Simulation summary

formula  system  functional  quadrupole coupling eQVzz/h of ²⁷Al [MHz]  net spin on the atom (in its Voronoi cell) [electrons]
corundum (Al2O3)  defect pair of Ge on the Al site and the Al vacancy (GeAl–VAl), charge -1, spin 1/2, about C1 symmetry, nucleus: Al with 6 O at 1.91 to 1.93 Å, part of the defect, 3.75 Å from the atom with the most spin  r2SCAN on HSE06 geometries  3.45  0.000